Calculated properties

LDA predicts that neutral Sb on the Te site (site 1 of 4) in SnGeSb4Te8 [C2/m] (42-atom host supercell) has a calculated ε(lowest unoccupied) − ε(highest occupied) of 0.000 eV.
PBE+D3(BJ) predicts that a Pb dopant on a Ga site (next to 1 Ga and 3 Te) in InGa3Te2Se2 [P3m1] (on 1 of 12 sublattice sites) (remark: doubtful: the moment doesn't fit the electron count, so bands are partly filled on this k-mesh) has a calculated ε(lowest unoccupied) − ε(highest occupied) of 0.000 eV.
PBEsol predicts that a neutral Pd-on-Pt antisite in PtPdTe4 [P21/c] (24-atom cell) has a calculated ε(lowest unoccupied) − ε(highest occupied) of 0.000 eV.
PBE0 predicts that P substituting for Si in Ge7Si [P3m1] (1 in 4) has a calculated ε(lowest unoccupied) − ε(highest occupied) of 0.000 eV.
HSE06 predicts that a C dopant on a N site (site 2 of 4) in Ge2TiSiN4O2 [P1] (doped with 25% carbon) has a calculated ε(lowest unoccupied) − ε(highest occupied) of 2.373 eV, a total spin moment per cell of 1 μ_B and a highest spin moment of any atom of 0.388 μ_B.
r²SCAN predicts that Ga2AlP2Sb [P3m1] has a calculated ε(lowest unoccupied) − ε(highest occupied) of 0.148 eV.
HSEsol predicts that the neutral Fe vacancy in a sheet of FePS3 (iron phosphorus trisulfide) (30-atom host supercell) has a calculated ε(lowest unoccupied) − ε(highest occupied) of 1.901 eV, a total spin moment per cell of 2 μ_B and a highest spin moment of any atom of 0.803 μ_B.
PBEsol+D3(BJ) predicts that a Te dopant on a Sb site (site 3 of 6) in Ga2AlSb3 [Cm] (doped with 16.7% tellurium) has a calculated ε(lowest unoccupied) − ε(highest occupied) of 0.000 eV.